Calculations on Rh(acac)(CO)2 adsorbed on Rh(211) precovered with 7.3 CO per nm² (1.78 nm² cell, acac: acetylacetonate) with rev-vdW-DF2 yield a d_max(Rh-C) within the adsorbate of 2.06 Å.